Q: What does HSE06 on r2SCAN geometries give for a Ga atom (bonded to 4 O; 3.81 Å from the defect) at an O vacancy (charge 0; the missing O was bonded to 1 In, 1 Ga and 1 Zn; nearest metals Zn at 1.4 Å, Ga at 1.7 Å, In at 1.9 Å, Zn at 2.8 Å and Zn at 3.4 Å) in amorphous InGaZnO4 of low density (5.53 g/cm³) (remark: such values missed their lab check; a learned potential made the glass)?
A: The C_Q (e²qQ/h) of ⁷¹Ga is 20.1 MHz.

Q: What does LAK on r2SCAN geometries give for a Ga atom (bonded to 4 O; 3.38 Å from the defect) at an O vacancy holding one H (charge +1; as H on metal; the missing O was bonded to 3 In; nearest metals In at 2.0 Å, In at 2.2 Å, In at 2.5 Å, Ga at 3.4 Å and In at 3.4 Å) in amorphous In-Ga oxide (In:Ga = 1:1) (remark: such values missed their lab check; a learned potential made the glass)?
A: The C_Q (e²qQ/h) of ⁷¹Ga is 21.9 MHz.

Task: estimate the HSE06 on r2SCAN geometries result for a Ga atom (bonded to 5 O; 3.99 Å from the defect) at interstitial H (charge -1; as H on metal; nearest metals Ga at 1.6 Å, Ga at 2.5 Å, Ga at 2.6 Å, Ga at 2.8 Å and Ga at 3.7 Å) in amorphous Ga₂O₃ (remark: such values missed their lab check; a learned potential made the glass; usually not the lowest form at this charge; includes a lasting rearrangement of the glass).
Answer: C_Q (e²qQ/h) of ⁷¹Ga -11.9 MHz